Simulation summary

We ran r2SCAN+rVV10 on initially bare Ir(111), after adsorbing 23.6 F per nm² (0.76 nm² cell) (remark: a rebuilt layer, which a real surface needn't reach; from a provisional projection) and found that its mean ICOHP of the intact back bonds to Ir before the modification (surface Ir bonded to 1 F of the added atoms) is -1.53 eV and its mean ICOHP of the intact back bonds to Ir after the modification (surface Ir bonded to 1 F of the added atoms) is -1.54 eV.